DFT results

Calculations on Ba4Fe3HfO12 [Im-3] with r2SCAN meta-GGA yield an energy above competing phases of 47 meV/atom.
Calculations on monoclinic Na2FeTeO6 [P21/c] with r2SCAN meta-GGA yield a net magnetic moment of 0.00 μB/atom.
With r2SCAN meta-GGA, we obtain for orthorhombic TcP3 [Pnma] a density of 5.14 g/cm³, an energy above competing phases of -3 meV/atom and a cohesive energy of 4.63 eV/atom.
With r2SCAN+U, we obtain for cubic Cs2GaMoF6 [Fm-3m] a calculated least direct gap of 4.35 eV.
With DFT (PBE), we obtain for tetragonal Ti3W5Cu6 [P4/mmm] a largest atomic moment of 0.60 μB, a magnetisation of 0.06 T, a size of the spin polarisation at Fermi level of 20 % and a lead of parallel spins over the best other order of 0.0 meV per magnetic atom.
With r2SCANh, we obtain for Ruddlesden-Popper SrGd2Al2O7 a calculated band gap of 4.93 eV.
With r2SCAN+rVV10, we obtain for cubic CuFe2O4 [Fd-3m] a volume of 10.4 Å³/atom.
Calculations on orthorhombic CsK2LiSn4 [Cmcm] with r2SCAN meta-GGA yield a calculated least direct gap of 1.31 eV.
Calculations on tetragonal MgSO4 [I-42m] with HSE06 hybrid DFT yield a calculated band gap of 7.23 eV.
Calculations on C14 TaMn2 with r2SCAN meta-GGA yield a net magnetic moment of 0.00 μB/atom.
With r2SCAN+U, we obtain for CsO2 [Fmmm] a formation energy of -1.04 eV/atom. Experimentally, CsO2 (I4/mmm) has a formation enthalpy of -286.2 kJ/mol (single crystal, 298 K).
Calculations on monoclinic Mg3H(BH4)5 [Cc] with r2SCAN meta-GGA yield a volume of 10.4 Å³/atom.
With r2SCAN+rVV10, we obtain for Os2OCl8 [P-1] a formation energy of -0.73 eV/atom.
With r2SCAN meta-GGA, we obtain for tetragonal SnRuF8 [P4/mmm] a density of 4.73 g/cm³, an energy above competing phases of 34 meV/atom, a cohesive energy of 3.90 eV/atom and a states at Fermi level of 0.14 per eV per atom.
Calculations on hexagonal GdOs3B2 [P6/mmm] with r2SCAN meta-GGA yield a density of 15.48 g/cm³, an energy above competing phases of 84 meV/atom, a cohesive energy of 7.14 eV/atom and a states at Fermi level of 0.53 per eV per atom.
Calculations on monoclinic (Se2S6)(I2) [C2/c] with r2SCAN+rVV10 yield a net magnetic moment of 0.00 μB/atom.